Relaxed structures from a DFT study of the reaction B2H6(g) → BH3* + BH3(g) (dissociative adsorption) at two neighbouring rebonded atoms at a step's foot (bare Ge and bare Ge) on otherwise H-covered Si(001)-2×1 with rebonded SB steps

They can include metastable forms and reference structures, such as a clean host or a free molecule. Learned potentials proposed many of the starting structures, and made any amorphous part.

A slab (B2Ge2H96Si202), relaxed in r2SCAN+rVV10 with the first 128 atoms held:
302
Lattice="15.3748 0 0 0 30.7495 0 0 0 25" pbc="T T F"
H 1.922 0.789 6
H 5.766 0.789 6
H 9.609 0.789 6
H 13.453 0.789 6
H 1.922 3.055 6
H 5.766 3.055 6
H 9.609 3.055 6
H 13.453 3.055 6
H 1.922 4.633 6
H 5.766 4.633 6
H 9.609 4.633 6
H 13.453 4.633 6
H 1.922 6.899 6
H 5.766 6.899 6
H 9.609 6.899 6
H 13.453 6.899 6
H 1.922 8.476 6
H 5.766 8.476 6
H 9.609 8.476 6
H 13.453 8.476 6
H 1.922 10.742 6
H 5.766 10.742 6
H 9.609 10.742 6
H 13.453 10.742 6
H 1.922 12.32 6
H 5.766 12.32 6
H 9.609 12.32 6
H 13.453 12.32 6
H 1.922 14.586 6
H 5.766 14.586 6
H 9.609 14.586 6
H 13.453 14.586 6
H 1.922 16.164 6
H 5.766 16.164 6
H 9.609 16.164 6
H 13.453 16.164 6
H 1.922 18.43 6
H 5.766 18.43 6
H 9.609 18.43 6
H 13.453 18.43 6
H 1.922 20.007 6
H 5.766 20.007 6
H 9.609 20.007 6
H 13.453 20.007 6
H 1.922 22.273 6
H 5.766 22.273 6
H 9.609 22.273 6
H 13.453 22.273 6
H 1.922 23.851 6
H 5.766 23.851 6
H 9.609 23.851 6
H 13.453 23.851 6
H 1.922 26.117 6
H 5.766 26.117 6
H 9.609 26.117 6
H 13.453 26.117 6
H 1.922 27.695 6
H 5.766 27.695 6
H 9.609 27.695 6
H 13.453 27.695 6
H 1.922 29.961 6
H 5.766 29.961 6
H 9.609 29.961 6
H 13.453 29.961 6
Si 1.922 1.922 6.968
Si 5.766 1.922 6.968
Si 9.609 1.922 6.968
Si 13.453 1.922 6.968
Si 1.922 5.766 6.968
Si 5.766 5.766 6.968
Si 9.609 5.766 6.968
Si 13.453 5.766 6.968
Si 1.922 9.609 6.968
Si 5.766 9.609 6.968
Si 9.609 9.609 6.968
Si 13.453 9.609 6.968
Si 1.922 13.453 6.968
Si 5.766 13.453 6.968
Si 9.609 13.453 6.968
Si 13.453 13.453 6.968
Si 1.922 17.297 6.968
Si 5.766 17.297 6.968
Si 9.609 17.297 6.968
Si 13.453 17.297 6.968
Si 1.922 21.14 6.968
Si 5.766 21.14 6.968
Si 9.609 21.14 6.968
Si 13.453 21.14 6.968
Si 1.922 24.984 6.968
Si 5.766 24.984 6.968
Si 9.609 24.984 6.968
Si 13.453 24.984 6.968
Si 1.922 28.828 6.968
Si 5.766 28.828 6.968
Si 9.609 28.828 6.968
Si 13.453 28.828 6.968
Si 0 1.922 8.327
Si 3.844 1.922 8.327
Si 7.687 1.922 8.327
Si 11.531 1.922 8.327
Si 0 5.766 8.327
Si 3.844 5.766 8.327
Si 7.687 5.766 8.327
Si 11.531 5.766 8.327
Si 0 9.609 8.327
Si 3.844 9.609 8.327
Si 7.687 9.609 8.327
Si 11.531 9.609 8.327
Si 0 13.453 8.327
Si 3.844 13.453 8.327
Si 7.687 13.453 8.327
Si 11.531 13.453 8.327
Si 0 17.297 8.327
Si 3.844 17.297 8.327
Si 7.687 17.297 8.327
Si 11.531 17.297 8.327
Si 0 21.14 8.327
Si 3.844 21.14 8.327
Si 7.687 21.14 8.327
Si 11.531 21.14 8.327
Si 0 24.984 8.327
Si 3.844 24.984 8.327
Si 7.687 24.984 8.327
Si 11.531 24.984 8.327
Si 0 28.828 8.327
Si 3.844 28.828 8.327
Si 7.687 28.828 8.327
Si 11.531 28.828 8.327
Si 0 3.843 9.63
Si 3.843 3.843 9.629
Si 7.687 3.843 9.63
Si 11.53 3.843 9.63
Si 3.865 11.527 9.616
Si 7.677 11.525 9.626
Si 11.546 11.524 9.626
Si 15.353 11.529 9.614
Si 3.863 26.911 9.615
Si 7.668 26.911 9.615
Si 11.551 26.911 9.615
Si 15.355 26.911 9.615
Si 3.868 15.381 9.667
Si 7.662 15.382 9.669
Si 11.557 15.381 9.669
Si 15.351 15.382 9.667
Si 3.876 19.219 9.71
Si 7.654 19.219 9.71
Si 11.565 19.219 9.71
Si 15.342 19.219 9.71
Si 3.868 23.057 9.668
Si 7.662 23.057 9.668
Si 11.556 23.057 9.668
Si 15.35 23.057 9.668
Si 0.002 7.713 9.788
Si 3.841 7.714 9.789
Si 7.682 7.715 9.792
Si 11.535 7.715 9.792
Si 3.845 30.718 9.793
Si 7.685 30.719 9.794
Si 11.533 30.719 9.794
Si 15.373 30.719 9.794
Si 1.922 3.842 10.944
Si 5.764 3.84 10.944
Si 9.609 3.84 10.946
Si 13.453 3.841 10.944
Si 1.921 11.497 10.865
Si 9.612 11.497 10.907
Si 1.922 26.94 10.869
Si 9.609 26.941 10.868
Si 5.772 11.58 10.962
Si 13.449 11.581 10.961
Si 1.922 15.381 10.953
Si 9.609 15.389 10.953
Si 1.922 19.219 11.006
Si 9.61 19.224 11.003
Si 1.922 23.056 10.953
Si 9.609 23.06 10.951
Si 5.765 26.857 10.957
Si 13.453 26.858 10.957
Si 5.763 15.432 11.072
Si 13.456 15.431 11.072
Si 5.765 23.011 11.072
Si 13.453 23.011 11.072
Si 9.607 7.74 11.228
Si 1.921 7.754 11.232
Si 5.758 7.765 11.237
Si 13.46 7.768 11.234
Si 5.765 19.221 11.173
Si 13.454 19.221 11.173
Si 1.922 30.678 11.233
Si 5.764 30.657 11.243
Si 9.61 30.678 11.233
Si 13.453 30.659 11.245
Si 1.921 13.392 12.159
Si 9.612 13.412 12.177
Si 1.922 25.043 12.161
Si 9.609 25.046 12.16
Si 5.761 13.476 12.34
Si 13.457 13.475 12.341
Si 1.922 17.269 12.304
Si 9.61 17.279 12.304
Si 1.922 21.168 12.304
Si 9.609 21.174 12.302
Si 5.765 24.968 12.338
Si 13.453 24.968 12.338
Si 1.921 2.008 12.428
Si 5.764 1.999 12.424
Si 9.61 2.006 12.428
Si 13.452 2.002 12.427
Si 1.921 5.676 12.429
Si 5.764 5.677 12.427
Si 9.606 5.67 12.434
Si 13.454 5.68 12.424
Si 1.919 9.847 12.518
Si 9.614 9.802 12.531
Si 5.728 9.856 12.541
Si 13.487 9.857 12.537
Si 1.922 28.588 12.525
Si 9.609 28.589 12.524
Si 5.764 17.277 12.556
Si 13.454 17.277 12.555
Si 5.765 21.168 12.555
Si 13.454 21.168 12.555
Si 5.765 28.558 12.558
Si 13.453 28.558 12.559
Si 3.845 2.635 13.641
Si 7.684 2.629 13.638
Si 11.532 2.637 13.642
Si 15.373 2.636 13.641
Si 3.844 5.046 13.642
Si 7.682 5.038 13.646
Si 11.534 5.049 13.643
Si 15.373 5.047 13.641
Si 0.065 13.129 13.568
Si 3.778 13.13 13.568
Si 7.748 13.2 13.572
Si 11.473 13.195 13.575
Si 0.062 25.304 13.567
Si 3.781 25.304 13.567
Si 7.75 25.308 13.566
Si 11.469 25.308 13.566
Si 0.031 10.627 13.73
Si 3.807 10.629 13.729
Si 0.024 27.802 13.736
Si 3.82 27.802 13.736
Si 7.711 27.805 13.735
Si 11.507 27.805 13.735
Ge 7.694 10.63 13.754
Ge 11.53 10.623 13.774
Si 0.116 17.181 13.804
Si 3.728 17.181 13.804
Si 7.803 17.206 13.803
Si 11.417 17.205 13.804
Si 0.116 21.257 13.804
Si 3.728 21.257 13.804
Si 7.803 21.269 13.802
Si 11.416 21.268 13.802
Si 0.711 15.066 14.9
Si 3.131 15.066 14.9
Si 8.401 15.112 14.914
Si 10.821 15.109 14.915
Si 0.712 23.37 14.901
Si 3.132 23.37 14.901
Si 8.399 23.378 14.9
Si 10.82 23.378 14.901
H -0.001 2.11 15.039
H 3.844 2.108 15.038
H 7.685 2.101 15.035
H 11.532 2.112 15.04
H 7.678 5.546 15.048
H 3.845 5.573 15.04
H 11.536 5.577 15.04
H 15.372 5.574 15.039
Si 0.715 19.219 14.981
Si 3.129 19.219 14.981
Si 8.402 19.238 14.981
Si 10.817 19.238 14.981
H 0.037 10.132 15.138
H 3.796 10.135 15.137
H 0.039 28.294 15.146
H 3.804 28.294 15.146
H 7.727 28.296 15.145
H 11.491 28.296 15.145
H 8.153 8.066 15.829
H 10.107 8.67 15.804
H 9.483 10.586 16.201
H 0.228 15.067 16.314
H 3.616 15.067 16.313
H 7.906 15.108 16.323
H 11.311 15.108 16.326
H 0.227 23.37 16.314
H 3.616 23.37 16.314
H 7.913 23.375 16.313
H 11.305 23.375 16.313
H 0.221 19.219 16.391
H 3.622 19.22 16.391
H 7.906 19.233 16.39
H 11.312 19.234 16.391
B 9.147 8.082 16.484
B 9.965 9.619 16.706
H 9.594 7.094 16.971
H 9.028 9 17.408
H 10.95 9.682 17.368
